When a film of cubic FeRh(111) on fcc Al(111) is calculated with r²SCAN+rVV10, the work per unit area to separate the interface into two free surfaces is 4.38 J/m², the minimum interfacial distance is 2.39 Å and the work function of the film minus that of the substrate is 0.591 eV.
We ran r²SCAN+rVV10 on a film of cubic ZnS(110) on zinc-blende AlSb(110) and found that its work per unit area to separate the interface into two free surfaces is 0.453 J/m², its minimum interfacial distance is 2.32 Å and its interface dipole Δ is 0.210 eV.
We ran r²SCAN+rVV10 on a film of hexagonal BaAg5(0001) on antifluorite Rh2P(111) and found that its work per unit area to separate the interface into two free surfaces is 2.02 J/m², its minimum interfacial distance is 2.61 Å and its work function of the film minus that of the substrate is -0.625 eV.
We ran r²SCAN+rVV10 on a film of hexagonal Ti5Si3(0001) on monoclinic YNbO4(22-1) (remark: this method failed a lab check: work of separation) and found that its work per unit area to separate the interface into two free surfaces is 2.10 J/m².
We ran r²SCAN+rVV10 on Pm-3m SrHg(100) on Fm-3m NaCl(100) (remark: this method failed a lab check: work of separation) and found that its work per unit area to separate the interface into two free surfaces is 0.444 J/m².
We ran r²SCAN+rVV10 on a film of rhombohedral Bi(0001) on chalcopyrite MgGeP2(110) (remark: this method failed a lab check: work of separation) and found that its work per unit area to separate the interface into two free surfaces is 0.463 J/m².
We ran r²SCAN+rVV10 on a film of fcc Al(111) on monoclinic Pt3Si(11-1) and found that its work per unit area to separate the interface into two free surfaces is 3.61 J/m², its minimum interfacial distance is 2.42 Å and its work function of the film minus that of the substrate is -1.37 eV.
When a film of body-centered tetragonal In(001) on hexagonal Nb2AlC(10-10) is calculated with r²SCAN+rVV10, the work per unit area to separate the interface into two free surfaces is 1.86 J/m², the minimum interfacial distance is 2.46 Å and the work function of the film minus that of the substrate is -0.101 eV.
We ran r²SCAN+rVV10 on a film of orthorhombic SnS(100) on cubic CsPbBr3(110) and found that its work per unit area to separate the interface into two free surfaces is 0.189 J/m², its minimum interfacial distance is 3.42 Å and its interface dipole Δ is -0.240 eV.
We ran r²SCAN+rVV10 on a film of tetragonal Na2HgO2(001) on tetragonal MgF2(100) and found that its work per unit area to separate the interface into two free surfaces is 0.215 J/m², its minimum interfacial distance is 2.33 Å and its interface dipole Δ is -0.237 eV.
When I4/mcm Ta2B(001) on Pnma Sb2Se3(100) is calculated with r²SCAN+rVV10 (remark: this method failed a lab check: work of separation), the work per unit area to separate the interface into two free surfaces is 2.47 J/m².
When Pmn21 Cu2ZnSiS4(010) on P63/mmc LaSeF(0001) is calculated with r²SCAN+rVV10, the work per unit area to separate the interface into two free surfaces is 0.262 J/m², the minimum interfacial distance is 2.29 Å and the interface dipole Δ is 0.279 eV.
When I4/mmm Ca2ZnN2(001) on C2/m Sb2AsS2(20-1) is calculated with r²SCAN+rVV10, the work per unit area to separate the interface into two free surfaces is 0.722 J/m², the minimum interfacial distance is 2.07 Å and the interface dipole Δ is -1.89 eV.
We ran r²SCAN+rVV10 on the Ba(110)–Al-terminated LiAlO2(101) interface (remark: this method failed a lab check: a work of adhesion's change between two substrates) and found that its reversible work per unit area to separate the interface into two free surfaces is 1.78 J/m², its work of adhesion (capped at twice the metal surface energy) is 0.798 J/m² and its wetting angle θ is 0 deg.
When a film of orthorhombic BaZnOS(110) on rhombohedral RbIO3(11-20) is calculated with r²SCAN+rVV10, the work per unit area to separate the interface into two free surfaces is 0.797 J/m², the minimum interfacial distance is 1.97 Å and the interface dipole Δ is 0.192 eV.
We ran r²SCAN+rVV10 on Pnnm In4Se3(010) on Fm-3m GeTe(100) and found that its work per unit area to separate the interface into two free surfaces is 0.318 J/m², its minimum interfacial distance is 2.83 Å and its interface dipole Δ is 0.0340 eV.
When C2/m Nb2Se(001) on Fm-3m TiN(100) is calculated with r²SCAN+rVV10, the work per unit area to separate the interface into two free surfaces is 1.18 J/m², the minimum interfacial distance is 2.30 Å and the work function of the film minus that of the substrate is 0.744 eV.
When a film of cubic LaSe(100) on fcc Cu(100), coincidence cell 4 is calculated with r²SCAN+rVV10, the work per unit area to separate the interface into two free surfaces is 1.69 J/m², the minimum interfacial distance is 2.62 Å and the work function of the film minus that of the substrate is -2.40 eV.
When a film of cubic AgBr(100) on cubic BaTe(100) is calculated with r²SCAN+rVV10, the work per unit area to separate the interface into two free surfaces is 0.644 J/m², the minimum interfacial distance is 2.68 Å and the interface dipole Δ is 0.881 eV.
We ran r²SCAN+rVV10 on a film of half-Heusler YNiSb(100) on tetragonal FeF2(001) and found that its work per unit area to separate the interface into two free surfaces is 1.72 J/m², its minimum interfacial distance is 2.35 Å and its interface dipole Δ is 0.323 eV.
When P21/m HfS3(001) on P-3m1 HfSe2(0001) is calculated with r²SCAN+rVV10, the work per unit area to separate the interface into two free surfaces is 0.269 J/m², the minimum interfacial distance is 3.45 Å and the interface dipole Δ is -0.0757 eV.
We ran r²SCAN+rVV10 on I4/mmm In(101) on P63/mmc MnSb(10-10) and found that its work per unit area to separate the interface into two free surfaces is 0.978 J/m², its minimum interfacial distance is 2.77 Å and its work function of the film minus that of the substrate is -0.676 eV.
We ran r²SCAN+rVV10 on Pm-3m RbAu(100) on P3121 Te(10-10) and found that its work per unit area to separate the interface into two free surfaces is 0.676 J/m², its minimum interfacial distance is 2.57 Å and its interface dipole Δ is -0.603 eV.
We ran r²SCAN+rVV10 on R-3c TeO3(0001) on P63/mmc MoSe2(0001) and found that its work per unit area to separate the interface into two free surfaces is 0.770 J/m², its minimum interfacial distance is 1.67 Å and its interface dipole Δ is 3.04 eV.